Compound; Symmetry; Case; Method; Remark; Result
(Y, Al) co-substituted perovskite CaTiO₃ (2 Y on Ca sites and 2 Al on Ti sites per 8 formula units); -; one quasi-random cell, stress-free, space group P1; r²SCAN+rVV10; not checked against measurements; "average bond length d_av of Al 1.920 angstrom; shortest nearest-neighbour bond length at Al sites 1.902 angstrom; effective number of nearest neighbors around Al 6; Δr_max(Al) from the ideal site 0.04 angstrom; Δr_max(O) from the ideal site 0.56 angstrom"
tetragonal (P42/nmc) HfO2 with Y on 12.5% of the cation sites and compensating vacancies on 3.12% of the O sites, with the dopants filling adjacent cation planes in turn, normal to the polar phase's c axis; -; stress-free, Hf28Y4O62 cell; DFT-r2SCAN; "not checked against measurements; the tetragonal cell is distorted, and is tetragonal only on average"; "minimum pseudocubic lattice parameter 5.115 angstrom; intermediate edge length of the pseudocubic cell 5.124 angstrom; longest pseudocubic lattice constant 5.156 angstrom"
silicon nitride; -; silicon recoil atom, β-Si3N4 structure, bonded to 4 N, 182-atom cell at 0 K, kicked along [0.18 -0.36 0.18 -1], 49° from pointing at a bonded neighbour, on a line that passes 0.8 Å from the Si atom 4.1 Å ahead; r²SCAN molecular dynamics; -; "peak kinetic energy of any non-PKA atom (11.9 eV recoil) 1.2 eV; peak kinetic energy of any non-PKA atom (14.3 eV recoil) 2.3 eV; peak kinetic energy of any non-PKA atom (17.2 eV recoil) 1.9 eV; peak kinetic energy of any non-PKA atom (20.6 eV recoil) 1.7 eV; peak kinetic energy of any non-PKA atom (24.8 eV recoil) 1.7 eV; peak kinetic energy of any non-PKA atom (29.7 eV recoil) 1.9 eV"
IrCl* dissociation to Ir* + Cl* at the Al/Ir-terminated IrAl(110) surface; -; -; RPBE//rev-vdW-DF2; -; forward barrier E_a,fwd, referenced to the adsorbed reactant 0.83 eV
a-InGaZnO₄ (cooling rate 3 K/ps); -; Zn atom (bonded to 5 O at 1.96 to 2.30 Å), defect-free, quenched sample 5; DFT-r2SCAN; "such values missed their lab check; a learned potential made the glass; the sign means little, as η is near 1"; "⁶⁷Zn quadrupolar coupling constant C_Q -20.1 MHz; EFG tensor asymmetry 0.99"
a-SiO₂ slab with 4.1 surface OH per nm²; -; "reaction [C4H12NSi]* + Mo(PhEt)2 → [C4H12NSi]Mo(PhEt)* + PhEt (Mo(PhEt)2 = bis(ethylbenzene)molybdenum) at a full inhibitor layer of bis(dimethylamino)dimethylsilane (bound by SiMe2(NMe2)2 + H* → SiC4H12N* + C2H7N; 2.1 per nm²), less one molecule per cell,, 1.45 nm² cell"; r²SCAN+rVV10; "not checked against measurements; a lower path may exist; from a constrained structure, not a true saddle; one patch of a glass that a learned potential made; the reference layer relaxed to a lower form; the slab has a lower form"; "transition-state energy relative to the separated reactants 1.59 eV; E_a from the adsorbed state 2.51 eV"
CH₄ on a single free h-BN sheet; -; coverage 0.74 per nm², intact; ωB97M-V//r²SCAN+rVV10; not checked against measurements; adsorption energy E_ads (negative = exothermic) -0.15 eV
Si₂H₆ adsorbed on H-terminated Si(110), with one H on each top Si atom; -; coverage 0.80 per nm², intact; ωB97M-V//r²SCAN+rVV10; not checked against measurements; adsorption energy E_ads (negative = exothermic) -0.30 eV
gaseous SbF2Cl⁺; -; doublet, cation of: chlorodifluoroantimony; ωB97X-D3(BJ); -; "Hirshfeld charge q(Sb) 1.07 e; partial charge per F atom (Hirshfeld) -0.12 e; Hirshfeld charge q(Cl) 0.16 e; Hirshfeld spin population on the Sb atom 0.49; Hirshfeld atomic spin population of each F 0.11; Hirshfeld spin population on the Cl atom 0.28"
bare Ir(111); -; "Mo atom (in Cl3MoO; bonded to O and 3 Cl, and to 2 Ir of the surface) of reacted MoOCl4 (split into Cl3MoO (on Ir) and Cl (on Ir)), coverage 0.98 per nm²"; r²SCAN ΔSCF on r²SCAN+rVV10 geometries; "not checked against measurements; other products may be lower; less sure for a transition metal in a compound"; "Mo 3d5/2 binding energy shift vs. gaseous MoOCl₄ (reference Mo bonded to O and 4 Cl) after adding the work function of the surface without the adsorbate -5.17 eV; initial-state part of the Mo 3d5/2 shift (relative to Mo bonded to O and 4 Cl in gaseous MoOCl4, after adding the adsorbate-free surface's work function) -1.67 eV; final-state (screening) part of the Mo 3d5/2 shift (relative to Mo bonded to O and 4 Cl in gaseous MoOCl4, after adding the adsorbate-free surface's work function) -3.50 eV"
bare molybdenum(110); -; "reaction C2H3O* → CH3* + CO* at a full inhibitor layer of acetic acid (bound by AcOH → C2H3O* + O* + ½ H2; 3.9 per nm²), 1.54 nm² cell"; rev-vdW-DF2//r²SCAN+rVV10; r2SCAN+rVV10 missed its lab check on layers' densities and losses; energy barrier to reaction 1.31 eV
amorphous oxide of Ga and Zn in the atomic ratio 1:5; -; "Ga atom (neighbours O at 1.82, 1.83, 1.88 and 1.91 Å; nearest metal Zn at 2.75 Å; 4.31 Å from the defect) at an O vacancy holding one H (charge 0; as H on metal; the missing O was bonded to 2 Ga and 1 Zn; nearest metals Ga at 1.9 Å, Ga at 2.0 Å, Ga at 2.5 Å, Zn at 2.5 Å and Zn at 3.1 Å)"; HSE06 on r²SCAN geometries; "a learned potential made the glass; this form is never the stable one in HSE06"; "N_s↑ − N_s↓ in the atom's PAW sphere -0.002 electrons; p component of the local spin magnetization in the PAW sphere -0.003 electrons; local d spin magnetization in the PAW sphere 0.000 electrons"
the gas-phase dissociative ionization e⁻ + RhCp(NMe3) → RhCp + NMe3⁺ + 2 e⁻; -; -; B2GP-PLYP-D3(BJ)//ωB97X-D3(BJ); not checked against measurements; thermodynamic energy threshold E_thr at 0 K 8.97 eV
amorphous HfO₂ surface with OH at an areal density of 6.7 nm⁻²; -; Ga atom (bonded to 3 C, and to O of the surface) of intact adsorbed GaMe3, coverage 0.84 per nm²; PBEsol ΔSCF on r²SCAN+rVV10 geometries; "not checked against measurements; one small patch, and a learned potential made the glass"; ΔE_B(Ga 2p3/2) with Ga bonded to 3 C in gas-phase GaMe3 as zero -2.72 eV
production of SH⁻ plus V(SH) by dissociative attachment of a free electron to vapor-phase V(SH)₂; -; -; ωB97M-V//ωB97X-D3(BJ); not checked against measurements; thermodynamic energy threshold E_thr at 0 K 1.16 eV
amorphous Ga2O3; -; "O atom (bonded to 3 Ga; 3.77 Å from the defect) at an O vacancy holding one H (charge +1; as H on metal; the missing O was bonded to 3 Ga; nearest metals Ga at 1.8 Å, Ga at 2.0 Å, Ga at 2.9 Å, Ga at 3.0 Å and Ga at 3.4 Å)"; LAK on r²SCAN geometries; "such values missed their lab check; a learned potential made the glass"; ¹⁷O NMR quadrupolar coupling parameter C_Q 4.81 MHz
one chromium atom on an unsupported 1T-phase PtS₂ monolayer with one sulfur vacancy on the upper side; -; where it lands from above; r²SCAN+rVV10; -; "Cr Bader charge 0.98 e; Cr magnetic moment (Hirshfeld) 3.94 Bohr magnetons; N↑ − N↓ 4 Bohr magnetons; nearest-neighbor Cr–Pt distance 2.50 angstrom"
intermetallic CaAgBi; P6₃/mmc; r2SCAN structure; DFT-r2SCAN; "without dispersion, so weakly bound layers or chains may lie too far apart; its Fermi surface is small, so slight doping could change this greatly"; "ρ₀λ product along a (constant mean free path approximation) 348 ×10⁻¹⁶ Ω m²; product of bulk resistivity and electron mean free path for current along c, with constant mean free path 1130 ×10⁻¹⁶ Ω m²; resistivity scaling figure of merit ρλ (constant-λ approximation, from orientation-averaged σ) 453 ×10⁻¹⁶ Ω m²"
gas-phase reaction MoO2Cl2 + H2 → MoO2HCl + HCl; -; -; CCSD(T)//PBE0-D3(BJ); not checked against measurements; single-step enthalpy of the transition state relative to separated reactants at 298 K 145.6 kJ mol⁻¹
the gas-phase reaction Nb(NEtMe)5 → NbH(NEtMe)4 + MeN=CHMe; -; -; PBE0-D3(BJ); not checked against measurements; "ΔH^‡(298 K), single step 142.7 kJ mol⁻¹; one-step entropy change on activation at 298 K and 1 bar -4 J/(mol K)"
monoclinic ZrO2; P21/c; Sn on Zr's site, in its lowest form at each charge; HSEsol; not checked against measurements; "defect relaxation volume in charge state +1 at E_F = E_VBM -0.1 Å^3; relaxation volume in charge state +1 with the Fermi level at the conduction band minimum 1.0 Å^3"
gas-phase complex formed between WO₂Cl₂ and H₂O prior to the addition step that gives WO(OH)₂Cl₂; -; singlet; PBE0-D3(BJ)//ωB97X-D3(BJ); not checked against measurements; enthalpy minus the summed enthalpies of the isolated reactants, all at 298 K -37.3 kJ mol⁻¹
gas-phase reaction In(NMe2)3 → InH(NMe2)2 + MeN=CH2; -; -; r²SCAN-D4//PBE0-D3(BJ); not checked against measurements; ΔH^‡(298 K), single step 140.5 kJ mol⁻¹
In-Ga-Zn oxide (amorphous, 2:2:1 metal atomic ratio); -; "In atom (bonded to 5 O; to 6 O without the defect; 3.60 Å from the defect) at interstitial H (charge +1; as a hydroxyl; nearest metals In at 2.4 Å, In at 2.6 Å, Ga at 2.7 Å, In at 3.1 Å and In at 3.3 Å)"; HSE06 on r²SCAN geometries; "such values missed their lab check, which had only other elements; a learned potential made the glass; includes a lasting rearrangement of the glass; the sign means little, as η is near 1"; ¹¹⁵In C_Q 267 MHz